First-principles data

GaAlBi<sub>2</sub> [No. 122] was studied in PBEsol, where its formation enthalpy equals 0.08 eV/atom.